DFT results

When monoclinic ordered Si0.375Ge0.625 (space group Cm, no. 8) (+1% biaxial strain in the (001) plane) is calculated with r2SCAN meta-GGA, the cell volume per atom is 22.0 Å3/atom. When tetragonal Bi2Cd (space group I4_122, no. 98) is calculated with r2SCAN meta-GGA, the cell volume per atom is 35.0 Å3/atom.